DFT results

r2SCAN meta-GGA run on LaPdPt2Ga2 (P-3m1) finished: unscreened Drude plasma frequency ħω_p = 4.82 eV, smallest principal value of unscreened ħω_p = 2.93 eV, energy of the lowest plasmon mode = 12.37 eV, LSPR quality factor −ε′/ε″ (λ = 633 nm) = 0.27, solar-weighted absorptance of an optically thick sample = 37 %, visible light transmission (VLT) through a 10 nm film = 29 %
r2SCAN meta-GGA run on Cu3SrAs2 (C2/m) finished: unscreened Drude plasma frequency ħω_p = 3.21 eV, smallest principal value of unscreened ħω_p = 2.06 eV, energy of the lowest plasmon mode = 14.66 eV, solar-weighted absorptance of an optically thick sample = 56 %, visible light transmission (VLT) through a 10 nm film = 32 %, width of the energy range where the principal components of Re ε differ in sign = 0.00 eV
r2SCAN meta-GGA run on InIrRhZr (F-43m) finished: unscreened Drude plasma frequency ħω_p = 4.10 eV, energy of the lowest plasmon mode = 13.98 eV, solar-weighted absorptance of an optically thick sample = 50 %, visible light transmission (VLT) through a 10 nm film = 34 %, average interband dielectric loss factor ε″ over the 800–2500 nm band = 24
r2SCAN meta-GGA run on HfZn4 (Imma) finished: unscreened Drude plasma frequency ħω_p = 4.30 eV, smallest principal value of unscreened ħω_p = 4.17 eV, energy of the lowest plasmon mode = 14.14 eV, LSPR quality factor −ε′/ε″ (λ = 633 nm) = 0.17, solar-weighted absorptance of an optically thick sample = 41 %, visible light transmission (VLT) through a 10 nm film = 22 %